When PtCu2 in C2/m (+1% biaxial strain in the (001) plane) is calculated with PET-MAD-S 1.6 (machine-learned potential), the strain energy is 2.185 meV per atom and the mean in-plane stress σ_∥ (positive = tensile) is 2.728 GPa.

When BaPbZr2O6 in Pmm2 (+1.5% uniaxial strain along [001]) is calculated with rVV10, the strain energy is 1.574 meV per atom and the axial stress under uniaxial loading (tensile positive) is 2.214 GPa.

When C16 Al2Cu (+2% biaxial strain in the (001) plane) is calculated with PET-OMat-S (machine-learned potential), the strain energy is 5.787 meV per atom and the mean in-plane stress σ_∥ (positive = tensile) is 3.113 GPa.

We ran PET-OMat-S (machine-learned potential) on Ta6AsP5 in P-62m (+1% uniaxial strain along [0001]) and found that its strain energy is 1.138 meV per atom and its axial stress under uniaxial loading (tensile positive) is 2.294 GPa.

We ran Tersoff (force field) on Ge5Si in Imm2 (+1.5% biaxial strain in the (001) plane) and found that its strain energy is 4.667 meV per atom and its mean in-plane stress σ_∥ (positive = tensile) is 2.204 GPa.

We ran PBE+D3(BJ) on Mo4S3Se5 in P3m1 (-0.8% biaxial strain in the (0001) plane) and found that its strain energy is 1.876 meV per atom and its mean in-plane stress σ_∥ (positive = tensile) is -1.922 GPa.

When Ge3Si3N8 in R3 (+0.75% biaxial strain in the (0001) plane) is calculated with GGA-PBE, the strain energy is 1.772 meV per atom and the mean in-plane stress σ_∥ (positive = tensile) is 3.678 GPa.

We ran PET-MAD-S 1.6 (machine-learned potential) on MgZnO2 in Pmc21 (-0.8% uniaxial strain along [100]) and found that its strain energy is 0.306 meV per atom and its axial stress under uniaxial loading (tensile positive) is -1.034 GPa.